Calculated properties

DFT-r2SCAN gives ScMn4Si2 in No. 65 an average Bader volume per Sc atom of 11.3 Å^3, an average Bader volume per Mn atom of 13.2 Å^3 and an average Bader volume per Si atom of 19.0 Å^3.

DFT-r2SCAN predicts that AgZnF3 in R-3c has an average Bader volume per Ag atom of 18.1 Å^3, an average Bader volume per Zn atom of 8.2 Å^3 and an average Bader volume per F atom of 11.9 Å^3.

DFT-r2SCAN gives Sr2LaIn in No. 99 an average Bader volume per Sr atom of 35.4 Å^3, an average Bader volume per La atom of 46.6 Å^3 and an average Bader volume per In atom of 50.2 Å^3.

DFT-r2SCAN gives YMg5Pt2 in No. 71 an average Bader volume per Y atom of 18.0 Å^3, an average Bader volume per Mg atom of 9.6 Å^3 and an average Bader volume per Pt atom of 50.4 Å^3.

r²SCAN+U predicts that CaMnF4 in P4/nbm has an average Bader volume per Ca atom of 11.1 Å^3, an average Bader volume per Mn atom of 10.4 Å^3 and an average Bader volume per F atom of 13.9 Å^3.

DFT-r2SCAN gives KFeZrS3 in No. 63 an average Bader volume per K atom of 20.5 Å^3, an average Bader volume per Fe atom of 12.3 Å^3, an average Bader volume per Zr atom of 12.9 Å^3 and an average Bader volume per S atom of 28.5 Å^3.

DFT-r2SCAN predicts that Co2RhSe4 in No. 2 has an average Bader volume per Co atom of 11.4 Å^3, an average Bader volume per Rh atom of 15.4 Å^3 and an average Bader volume per Se atom of 21.1 Å^3.

r²SCAN+rVV10 predicts that TlPbCuBr4 in No. 11 has an average Bader volume per Tl atom of 31.5 Å^3, an average Bader volume per Pb atom of 24.6 Å^3, an average Bader volume per Cu atom of 14.3 Å^3 and an average Bader volume per Br atom of 33.9 Å^3.